Calculated properties

At the r2SCAN+rVV10 level, SrRh4Bi12 (No. 204) shows an unscreened Drude plasma frequency ħω_p of 2.36 eV, a lowest volume plasmon energy Ep of 14.63 eV, a localized surface plasmon resonance quality factor −ε1/ε2 at 633 nm of 0.01, a solar energy absorption of an opaque layer of 40 %, a VLT (10 nm film) of 15 % and an absorptive part ε2 of the interband dielectric function averaged from 800 to 2500 nm of 38.
According to r2SCAN, BaMnGa3 (No. 221) has an unscreened Drude plasma frequency ħω_p of 1.51 eV, a lowest volume plasmon energy Ep of 12.09 eV, a solar energy absorption of an opaque layer of 50 %, a VLT (10 nm film) of 24 % and an absorptive part ε2 of the interband dielectric function averaged from 800 to 2500 nm of 24.
According to r2SCAN, Mg4RhSn2 (No. 65) has an unscreened Drude plasma frequency ħω_p of 4.65 eV, a lowest bare plasma energy over all polarisations of 3.52 eV, a lowest volume plasmon energy Ep of 13.70 eV, a localized surface plasmon resonance quality factor −ε1/ε2 at 633 nm of 0.05, a solar energy absorption of an opaque layer of 44 % and a VLT (10 nm film) of 27 %.
At the r2SCAN level, Sc4RhPdCu2 (No. 166) shows an unscreened Drude plasma frequency ħω_p of 5.12 eV, a lowest bare plasma energy over all polarisations of 5.03 eV, a lowest volume plasmon energy Ep of 12.63 eV, a localized surface plasmon resonance quality factor −ε1/ε2 at 633 nm of 0.54, a solar energy absorption of an opaque layer of 39 % and a VLT (10 nm film) of 52 %.